Computed values

trigonal ScIn2N3 (space group P3m1, trigonal), neutral missing In atom (site 2 of 2), 24-atom cell by TM → net magnetic moment of the simulation cell (spin only) 3 μB, maximum local spin moment 0.489 μB